Computed values

Compound  Symmetry  Method  Result  experiment
Nb₂PtTe₆  C2/m, No. 12  r²SCAN+rVV10  D_calc 7.94 g/cc; energy relative to competing phases 28 meV atom⁻¹; atomization energy per atom 4.33 eV/atom; density of states at the Fermi level 0.45 per eV per atom  -
Sr₇CaTa₃₂O₈₈  P312, No. 149  r²SCAN  D_calc 7.78 g/cc; energy relative to competing phases 0 meV atom⁻¹; atomization energy per atom 7.28 eV/atom  -
SrGa₂Te₄  Cccm, No. 66  r²SCAN+rVV10  D_calc 5.33 g/cc; energy relative to competing phases -20 meV atom⁻¹; atomization energy per atom 3.45 eV/atom  -
CdZrTeO₆  P312, No. 149  r²SCAN+rVV10  D_calc 6.06 g/cc; energy relative to competing phases 64 meV atom⁻¹; atomization energy per atom 5.03 eV/atom  -
SrIrIn₂  Cmcm, No. 63  r²SCAN  D_calc 8.72 g/cc; energy relative to competing phases -27 meV atom⁻¹; atomization energy per atom 3.96 eV/atom; density of states at the Fermi level 0.49 per eV per atom  -
Na₂Pt₃Ga₅  Ibam, No. 72  r²SCAN  D_calc 8.96 g/cc; energy relative to competing phases 17 meV atom⁻¹; atomization energy per atom 3.90 eV/atom; density of states at the Fermi level 0.32 per eV per atom  -
δ-tantalum(III) nitride  -  r²SCAN  D_calc 15.24 g/cc; energy relative to competing phases 395 meV atom⁻¹; atomization energy per atom 7.30 eV/atom; density of states at the Fermi level 0.36 per eV per atom  density 15.6 g/cm³ (δ, fcc); TaN (hexagonal, P-62m): cohesive energy 7.8 eV per atom (atomization enthalpy at 298 K, thermochemical cycle)
ordered Mg₀.₂₅Hg₀.₇₅S  P-43m, No. 215  r²SCAN+rVV10  D_calc 6.32 g/cc; energy relative to competing phases 54 meV atom⁻¹; atomization energy per atom 2.60 eV/atom  -
ThSi2-type YSi2  I41/amd  r²SCAN  D_calc 4.19 g/cc; energy relative to competing phases 80 meV atom⁻¹; atomization energy per atom 5.05 eV/atom; density of states at the Fermi level 0.41 per eV per atom  density 4.39 g/cm³ (tetragonal, theoretical density)
T2-phase Ta₅GeB₂  -  r²SCAN  D_calc 14.64 g/cc; energy relative to competing phases -45 meV atom⁻¹; atomization energy per atom 7.66 eV/atom; density of states at the Fermi level 0.30 per eV per atom  -
RbBaVS₄  P2₁/m, No. 11  r²SCAN+rVV10  D_calc 3.39 g/cc; energy relative to competing phases -16 meV atom⁻¹; atomization energy per atom 4.53 eV/atom  -
Bi₂₃AuTe₂₄Se₂₄  Cm, No. 8  r²SCAN+rVV10  D_calc 7.19 g/cc; energy relative to competing phases 58 meV atom⁻¹; atomization energy per atom 2.86 eV/atom; density of states at the Fermi level 0.01 per eV per atom  -
RuTa3S8  Imm2  r²SCAN  D_calc 6.25 g/cc; energy relative to competing phases 43 meV atom⁻¹; atomization energy per atom 5.52 eV/atom; density of states at the Fermi level 0.28 per eV per atom  -
Zr₅TcZn₄  P4/mmm, No. 123  r²SCAN  D_calc 7.41 g/cc; energy relative to competing phases -2 meV atom⁻¹; atomization energy per atom 4.43 eV/atom; density of states at the Fermi level 0.33 per eV per atom  -
Fe₆AlSn  P4/mmm, No. 123  r²SCAN  D_calc 7.69 g/cc; energy relative to competing phases 86 meV atom⁻¹; atomization energy per atom 4.37 eV/atom; density of states at the Fermi level 0.50 per eV per atom  -
Cd(C4H4N2)(SCN)2  C2/m  r²SCAN+D4  D_calc 2.19 g/cc; energy relative to competing phases 263 meV atom⁻¹  -
rhombohedral Y₂Co₁₇  -  r²SCAN  D_calc 8.21 g/cc; energy relative to competing phases 0 meV atom⁻¹; atomization energy per atom 4.73 eV/atom; density of states at the Fermi level 0.89 per eV per atom  Y2Co17 (Th2Ni17 type, P63/mmc): density 8.003 g/cm³ (X-ray density)
Fe₂NiP  I-4, No. 82  r²SCAN  D_calc 7.52 g/cc; energy relative to competing phases 19 meV atom⁻¹; atomization energy per atom 4.66 eV/atom; density of states at the Fermi level 0.57 per eV per atom  -
Sr3(BO3)2  R-3c  r²SCAN  D_calc 4.26 g/cc; energy relative to competing phases -80 meV atom⁻¹; atomization energy per atom 6.24 eV/atom  -
olivine-type lithium manganese arsenate  -  r²SCAN+U  D_calc 4.10 g/cc; energy relative to competing phases -5 meV atom⁻¹  -
Sr3Al2O6  P21/c  r²SCAN+rVV10  D_calc 4.02 g/cc; energy relative to competing phases 48 meV atom⁻¹; atomization energy per atom 5.98 eV/atom  -
ScTe  P63/mmc  r²SCAN+rVV10  D_calc 5.71 g/cc; energy relative to competing phases 16 meV atom⁻¹; atomization energy per atom 4.71 eV/atom; density of states at the Fermi level 0.57 per eV per atom  ScTe (hexagonal, P63/mmc): density 5.65 g/cm³ (298 K)
Ti8V15O52(PO4)  R3  r²SCAN  D_calc 2.83 g/cc; energy relative to competing phases 0 meV atom⁻¹; atomization energy per atom 6.12 eV/atom  -
cubic lead hafnium oxide  Pm-3m, No. 221  r²SCAN  D_calc 10.21 g/cc; energy relative to competing phases 61 meV atom⁻¹; atomization energy per atom 6.26 eV/atom  -
La₆TaO₁₂  R-3, No. 148  r²SCAN+rVV10  D_calc 6.62 g/cc; energy relative to competing phases 56 meV atom⁻¹; atomization energy per atom 7.15 eV/atom; density of states at the Fermi level 0.51 per eV per atom  -
one-dimensional long-period superstructure PdCu3  P4/mmm  r²SCAN  D_calc 9.96 g/cc; energy relative to competing phases -14 meV atom⁻¹; atomization energy per atom 4.04 eV/atom; density of states at the Fermi level 0.26 per eV per atom  -
Fe₈Al₂Si  C2/m, No. 12  r²SCAN  D_calc 6.66 g/cc; energy relative to competing phases 41 meV atom⁻¹; atomization energy per atom 4.64 eV/atom; density of states at the Fermi level 0.58 per eV per atom  -
NiCuAl  Cmcm, No. 63  r²SCAN  D_calc 7.09 g/cc; energy relative to competing phases 37 meV atom⁻¹; atomization energy per atom 4.46 eV/atom; density of states at the Fermi level 0.26 per eV per atom  -
smithsonite (zinc(II) carbonate)  -  r²SCAN  D_calc 4.46 g/cc; energy relative to competing phases -99 meV atom⁻¹; atomization energy per atom 5.07 eV/atom  density 4.3 g/cm³ (smithsonite)
KTl(CN)₄ (potassium tetracyanothallate(III))  I4₁/a, No. 88  r²SCAN  D_calc 2.78 g/cc; energy relative to competing phases 496 meV atom⁻¹; atomization energy per atom 4.91 eV/atom  -
RuSb  Pnma  r²SCAN+rVV10  D_calc 10.11 g/cc; energy relative to competing phases 64 meV atom⁻¹; atomization energy per atom 4.90 eV/atom; density of states at the Fermi level 0.94 per eV per atom  -
CdAsP  Pna2₁, No. 33  r²SCAN+rVV10  D_calc 4.85 g/cc; energy relative to competing phases 34 meV atom⁻¹; atomization energy per atom 2.77 eV/atom  -